First-principles data

Task: estimate the DFT-r2SCAN result for an O atom (bonded to 1 In, 1 Ga and 2 Zn; 2.50 Å from the defect) at an O vacancy holding one H (charge +1; as H on metal; the missing O was bonded to 2 In, 1 Ga and 1 Zn; nearest metals In at 2.0 Å, In at 2.2 Å, Zn at 2.5 Å, Ga at 2.8 Å and Zn at 3.6 Å) in amorphous In-Ga-Zn oxide (In:Ga:Zn = 5:1:3) (remark: such values missed their lab check; a learned potential made the glass; the structure isn't a minimum in HSE06).
Answer: ¹⁷O QCC (C_Q) -3.22 MHz and quadrupole asymmetry parameter η 0.83

Q: What does LAK on r2SCAN geometries give for an O atom (bonded to 2 In and 1 Ga; 3.08 Å from the defect) at interstitial H (charge +1; as a hydroxyl; nearest metals Ga at 2.5 Å, In at 2.6 Å, In at 2.8 Å, Zn at 2.8 Å and Ga at 2.8 Å) in am-InGaZnO4 (remark: such values missed their lab check; a learned potential made the glass; the sign means little, as η is near 1)?
A: The ¹⁷O QCC (C_Q) is -4.76 MHz.

Q: What does LAK on r2SCAN geometries give for an O atom (bonded to 2 Ga and 1 Zn at 1.80 to 1.94 Å) in amorphous multicomponent oxide with In, Ga and Zn cations in a mole ratio of 1:2:1 (quenched sample no. 2, free of defects) (remark: such values missed their lab check; a learned potential made the glass)?
A: The ¹⁷O QCC (C_Q) is 4.78 MHz.

Q: What does HSE06 on r2SCAN geometries give for an O atom (bonded to 3 In and 1 Zn; 3.22 Å from the defect) at interstitial H (charge +1; as a hydroxyl; nearest metals Ga at 2.4 Å, In at 2.7 Å, In at 2.7 Å, Ga at 2.9 Å and Ga at 3.1 Å) in amorphous multicomponent oxide with In, Ga and Zn cations in a mole ratio of 4:1:1 (remark: such values missed their lab check; a learned potential made the glass)?
A: The ¹⁷O QCC (C_Q) is 3.20 MHz.

Task: estimate the LAK on r2SCAN geometries result for an O atom (of a hydroxyl; neighbours Zn at 1.97 Å (which has 4 O), Zn at 2.02 Å (4 O), In at 2.24 Å (6 O); H at 1.006 Å; 1.01 Å from the defect) at interstitial H (charge +1; as a hydroxyl; nearest metals Zn at 2.2 Å, Ga at 2.4 Å, Zn at 2.4 Å, In at 2.6 Å and In at 2.8 Å) in amorphous multicomponent oxide with In, Ga and Zn cations in a mole ratio of 2:1:1 (remark: such values missed their lab check; a learned potential made the glass).
Answer: ¹⁷O QCC (C_Q) -4.10 MHz and quadrupole asymmetry parameter η 0.49

Task: estimate the HSE06 on r2SCAN geometries result for an O atom (bonded to 4 Zn; 3.10 Å from the defect) at an O vacancy holding one H (charge -1; as H on metal; the missing O was bonded to 2 Ga and 1 Zn; nearest metals Ga at 1.7 Å, Zn at 1.8 Å, Ga at 2.5 Å, Zn at 3.1 Å and Zn at 3.3 Å) in amorphous oxide of Ga and Zn in the atomic ratio 1:5 (remark: such values missed their lab check; a learned potential made the glass; metals trap two of the electrons, and in HSE06 such forms are almost never as stable as charge +1).
Answer: ¹⁷O QCC (C_Q) -3.17 MHz

Task: estimate the HSE06 on r2SCAN geometries result for an O atom (bonded to 2 In and 2 Ga; 3.67 Å from the defect) at interstitial H (charge -1; as a hydroxyl; nearest metals Ga at 2.5 Å, In at 2.5 Å, Ga at 2.6 Å, Ga at 3.0 Å and Ga at 3.0 Å) in amorphous multicomponent oxide with In, Ga and Zn cations in a mole ratio of 2:3:1 (remark: such values missed their lab check; a learned potential made the glass; it may ionize in a larger cell; metals trap two of the electrons, and in HSE06 such forms are almost never as stable as charge +1).
Answer: ¹⁷O QCC (C_Q) -2.60 MHz

Task: estimate the r2SCAN with semicore states result for an O atom (bonded to 2 In and 2 Ga at 1.83 to 2.50 Å) in amorphous oxide of In and Ga in the atomic ratio 2:1 (quenched sample no. 2, free of defects) (remark: such values missed their lab check; a learned potential made the glass).
Answer: ¹⁷O QCC (C_Q) -3.13 MHz

Task: estimate the DFT-r2SCAN result for an O atom (bonded to 2 In and 2 Zn at 1.97 to 2.29 Å) in amorphous multicomponent oxide with In, Ga and Zn cations in a mole ratio of 2:1:2 (quenched sample no. 4, free of defects) (remark: such values missed their lab check; a learned potential made the glass).
Answer: ¹⁷O QCC (C_Q) 2.46 MHz and quadrupole asymmetry parameter η 0.67

Q: What does LAK on r2SCAN geometries give for an O atom (bonded to 1 In and 3 Ga; to 3 Ga without the defect; 2.43 Å from the defect) at an O vacancy holding one H (charge -1; as H on metal; the missing O was bonded to 4 Ga; nearest metals Ga at 1.7 Å, Ga at 2.0 Å, Ga at 2.2 Å, Ga at 2.2 Å and Ga at 3.3 Å) in amorphous In-Ga oxide (In:Ga = 1:2) (remark: such values missed their lab check; a learned potential made the glass; it may ionize in a larger cell; metals trap two of the electrons, and in HSE06 such forms are almost never as stable as charge +1)?
A: The ¹⁷O QCC (C_Q) is 4.16 MHz.

Q: What does LAK on r2SCAN geometries give for an O atom (bonded to 2 Ga and 1 Zn; 4.00 Å from the defect) at interstitial H (charge +1; as a hydroxyl; nearest metals Zn at 2.2 Å, Ga at 2.5 Å, Ga at 2.8 Å, Zn at 2.8 Å and In at 3.0 Å) in amorphous multicomponent oxide with In, Ga and Zn cations in a mole ratio of 3:1:2 (remark: such values missed their lab check; a learned potential made the glass)?
A: The ¹⁷O QCC (C_Q) is 4.34 MHz.

Task: estimate the DFT-r2SCAN result for an O atom (bonded to 2 In and 1 Ga; 2.85 Å from the defect) at interstitial H (charge +1; as a hydroxyl; nearest metals In at 2.5 Å, Zn at 2.6 Å, In at 2.8 Å, In at 2.8 Å and Zn at 2.8 Å) in amorphous multicomponent oxide with In, Ga and Zn cations in a mole ratio of 3:1:1 (remark: such values missed their lab check; a learned potential made the glass; includes a lasting rearrangement of the glass).
Answer: ¹⁷O QCC (C_Q) 2.68 MHz and quadrupole asymmetry parameter η 0.20

Task: estimate the LAK on r2SCAN geometries result for an O atom (bonded to 3 Ga; 3.00 Å from the defect) at an O vacancy holding one H (charge -1; as H on metal; the missing O was bonded to 3 Ga; nearest metals Ga at 1.3 Å, Ga at 1.8 Å, Ga at 2.5 Å, Ga at 3.0 Å and Ga at 3.1 Å) in am-Ga2O3 (remark: such values missed their lab check; a learned potential made the glass; metals trap two of the electrons, and in HSE06 such forms are almost never as stable as charge +1).
Answer: ¹⁷O QCC (C_Q) 4.09 MHz

Q: What does DFT-r2SCAN give for an O atom (bonded to 2 In and 1 Ga; 3.79 Å from the defect) at interstitial H (charge -1; as a hydroxyl; nearest metals Zn at 2.3 Å, Ga at 2.4 Å, In at 2.6 Å, In at 2.6 Å and In at 2.9 Å) in amorphous multicomponent oxide with In, Ga and Zn cations in a mole ratio of 10:1:1 (remark: such values missed their lab check; a learned potential made the glass; it may ionize in a larger cell; metals trap two of the electrons, and in HSE06 such forms are almost never as stable as charge +1; includes a lasting rearrangement of the glass)?
A: The ¹⁷O QCC (C_Q) is 5.86 MHz and the quadrupole asymmetry parameter η is 0.48.

Task: estimate the DFT-r2SCAN result for an O atom (bonded to 2 In and 2 Zn; 2.89 Å from the defect) at interstitial H (charge -1; as a hydroxyl; nearest metals Zn at 2.5 Å, Zn at 2.5 Å, Zn at 2.7 Å, In at 2.9 Å and Zn at 3.1 Å) in amorphous In-Zn oxide (In:Zn = 1:2) (remark: such values missed their lab check; a learned potential made the glass; it may ionize in a larger cell; metals trap two of the electrons, and in HSE06 such forms are almost never as stable as charge +1; includes a lasting rearrangement of the glass).
Answer: ¹⁷O QCC (C_Q) -0.62 MHz and quadrupole asymmetry parameter η 0.05

Q: What does HSE06 on r2SCAN geometries give for an O atom (neighbours In at 2.09 Å (which has 5 O), In at 2.11 Å (6 O), In at 2.20 Å (6 O); 2.98 Å from the defect) at an O vacancy holding one H (charge -1; as H on metal; the missing O was bonded to 3 In and 1 Ga; nearest metals In at 2.1 Å, Ga at 2.2 Å, In at 2.5 Å, In at 2.7 Å and In at 3.7 Å) in amorphous In-Ga oxide (In:Ga = 3:1) (remark: such values missed their lab check; a learned potential made the glass; it may ionize in a larger cell; metals trap two of the electrons, and in HSE06 such forms are almost never as stable as charge +1)?
A: The ¹⁷O QCC (C_Q) is 6.00 MHz and the quadrupole asymmetry parameter η is 0.35.

Task: estimate the HSE06 on r2SCAN geometries result for an O atom (bonded to 1 Ga and 3 Zn; 3.02 Å from the defect) at an O vacancy holding one H (charge -1; as H on metal; the missing O was bonded to 1 In and 2 Zn; nearest metals Zn at 1.8 Å, In at 2.1 Å, Zn at 2.8 Å, Zn at 2.8 Å and Zn at 3.0 Å) in amorphous multicomponent oxide with In, Ga and Zn cations in a mole ratio of 1:3:6 (remark: such values missed their lab check; a learned potential made the glass; it may ionize in a larger cell; metals trap two of the electrons, and in HSE06 such forms are almost never as stable as charge +1).
Answer: ¹⁷O QCC (C_Q) 0.84 MHz

Task: estimate the LAK on r2SCAN geometries result for an O atom (bonded to 3 In and 1 Zn; 3.03 Å from the defect) at interstitial H (charge -1; as a hydroxyl; nearest metals In at 2.3 Å, Zn at 2.5 Å, In at 2.6 Å, Zn at 2.8 Å and In at 2.9 Å) in amorphous multicomponent oxide with In, Ga and Zn cations in a mole ratio of 4:2:3 (remark: such values missed their lab check; a learned potential made the glass; metals trap two of the electrons, and in HSE06 such forms are almost never as stable as charge +1; includes a lasting rearrangement of the glass).
Answer: ¹⁷O QCC (C_Q) -3.01 MHz

Task: estimate the HSE06 on r2SCAN geometries result for an O atom (bonded to 1 Ga and 2 Zn; 3.27 Å from the defect) at interstitial H (charge -1; as H on metal; nearest metals Zn at 1.6 Å, In at 2.1 Å, Ga at 2.4 Å, Ga at 3.1 Å and Ga at 3.2 Å) in amorphous In-Ga-Zn oxide (In:Ga:Zn = 1:3:2) (remark: such values missed their lab check; a learned potential made the glass; usually not the lowest form at this charge; includes a lasting rearrangement of the glass).
Answer: ¹⁷O QCC (C_Q) 4.56 MHz

Q: What does LAK on r2SCAN geometries give for an O atom (bonded to 2 Ga and 1 Zn at 1.88 to 1.96 Å) in amorphous oxide of Ga and Zn in the atomic ratio 1:1 (quenched sample no. 1, free of defects) (remark: such values missed their lab check; a learned potential made the glass)?
A: The ¹⁷O QCC (C_Q) is 3.90 MHz.